DFT results

tetragonal BiOTeSe2 in P4/nmm, #129 | r2SCAN meta-GGA | calculated band gap with spin-orbit coupling: 0.00 eV